r2SCAN meta-GGA gives La3Pt4As2 [C2/m] a resistivity times mean free path along worst axis of 146 ×10⁻¹⁶ Ω m². r2SCAN meta-GGA gives Pd9Zn2Bi [P4/mmm] an electrons per atom (filled shells, Bi 6p) of 2.9 and a band centre from the Fermi level (filled shells, Bi 6p) of -4.52 eV.